Calculations on a surface Ru atom (bonded to O and 9 Ru, and to Cl of the adsorbate; 1.1 Å below the adsorbate-free surface's top heavy atom; one of 6 alike) beside reacted GaCl3 (split into ClGa (on Ru) and 2 × Cl (on Ru)) on Ru(0001) with one hcp-bound O atom per four top-layer Ru atoms (2×2 periodicity) (θ = 0.99 nm⁻²) with RPBE ΔSCF on r2SCAN+rVV10 geometries (remark: its lab check passed, but had no case like this; other products may be lower) yield a core-level Ru 3d5/2 binding energy (from the Fermi level, calibrated to one measured line) of 280.23 eV and a core-level Ru 3d5/2 binding-energy shift (relative to the substrate's own line) of 0.24 eV. Calculations on a surface Ru atom (bonded to 6 Al and 4 Ru; level with the surface's top heavy atom; one of 8 alike) of clean RuAl(110) surface with RPBE ΔSCF on r2SCAN+rVV10 geometries (remark: its lab check passed, but had no case like this; its calibration, in a metal, may not carry over) yield a core-level Ru 3d5/2 binding energy (from the Fermi level, calibrated to one measured line) of 278.57 eV.